- CuY2PSe2 (I-4m2): DFT (r2SCAN) effective mass of electrons 1.05 m₀
- MgBeSnPbAs4 (P1, triclinic): DFT (r2SCAN) (remark: doubtful: the gap is so narrow that the bands may be inverted) effective mass of electrons 0.20 m₀